Calculations on RaLa2Br8 (space group C2/m, no. 12) with r2SCAN+rVV10 shifted to the HSE06 gap yield a principal refractive index at 589 nm (axis inclined 42° to c) of 2.00, a n(589 nm) at 28° from the a axis of 2.06 and a nb(589 nm) of 2.06.

Calculations on Cs7Fe4Te8 (space group Cc) with r2SCAN+rVV10 shifted to the HSE06 gap yield a n(589 nm) at 58° from the a axis of 2.54, a nb(589 nm) of 2.59 and a principal refractive index at 589 nm (axis inclined 30° to c) of 2.71.

With r2SCAN+rVV10 shifted to the HSE06 gap, we obtain for BiCdSe2Br (space group C2/m, no. 12) a principal refractive index at 589 nm (axis inclined 36° to c) of 3.12, a n(589 nm) at 35° from the a axis of 3.56 and a nb(589 nm) of 3.71.

Calculations on Ba2RhNpS6 (space group C2/m, no. 12) with r2SCAN shifted to the HSE06 gap yield a refractive index na at 589 nm of 3.04, a nb(589 nm) of 3.05 and a n(589 nm, E ⊥ ab) of 3.55.

With r2SCAN+rVV10 shifted to the HSE06 gap, we obtain for BaSnS2 (space group Pmn21, no. 31) a refractive index na at 589 nm of 3.48, a nb(589 nm) of 3.08 and an index of refraction for c-polarized light (589 nm) of 2.73.

With r2SCAN shifted to the HSE06 gap, we obtain for FrY(BH4)4 (space group I41/a, no. 88) a no(589 nm) of 1.59 and an index of refraction for c-polarized light (589 nm) of 1.58.

Calculations on K2ThSb2O6 (space group P-3m1, no. 164) with r2SCAN+rVV10 shifted to the HSE06 gap yield a no(589 nm) of 1.89 and an index of refraction for c-polarized light (589 nm) of 1.80.

With r2SCAN+rVV10 shifted to the HSE06 gap, we obtain for KPdAsS4 (space group I4/mcm, no. 140) a no(589 nm) of 2.15 and an index of refraction for c-polarized light (589 nm) of 2.73.

Calculations on Li2PtS2 (space group Immm, no. 71) with r2SCAN shifted to the HSE06 gap yield a refractive index na at 589 nm of 3.08, a nb(589 nm) of 2.30 and an index of refraction for c-polarized light (589 nm) of 2.99.

With r2SCAN+rVV10 shifted to the HSE06 gap, we obtain for As2SO6 (space group P21212, no. 18) a refractive index na at 589 nm of 1.86, a nb(589 nm) of 1.91 and an index of refraction for c-polarized light (589 nm) of 1.80.

With r2SCAN+rVV10 shifted to the HSE06 gap, we obtain for PbPtO4 (space group C2/m, no. 12) a n(589 nm) for E ⊥ bc of 2.44, a nb(589 nm) of 3.14 and an index of refraction for c-polarized light (589 nm) of 3.43.

Calculations on CaMn(BO3)2 (space group R-3, no. 148) with r2SCAN+U shifted to the HSE06 gap yield a no(589 nm) of 2.18 and an index of refraction for c-polarized light (589 nm) of 1.95.

Calculations on C4H3BrClN3 (space group P21/c, no. 14) with r2SCAN+rVV10 shifted to the HSE06 gap yield a nb(589 nm) of 1.66, a n(589 nm) at 20° from the a axis of 1.85 and a principal refractive index at 589 nm (axis inclined 20° to c) of 2.13.

Calculations on V3As2O9 (space group P4bm, no. 100) with r2SCAN+U+rVV10 shifted to the HSE06 gap yield a no(589 nm) of 2.08 and an index of refraction for c-polarized light (589 nm) of 2.27.

Calculations on K2HfGe2O7 (space group C2/c, no. 15) with r2SCAN shifted to the HSE06 gap yield a n(589 nm, E ⊥ ab) of 1.73, a refractive index na at 589 nm of 1.77 and a nb(589 nm) of 1.78.

Calculations on manganese tetrafluoroborate (space group Pnma, no. 62) with r2SCAN+U shifted to the HSE06 gap yield a refractive index na at 589 nm of 1.39, a nb(589 nm) of 1.38 and an index of refraction for c-polarized light (589 nm) of 1.38.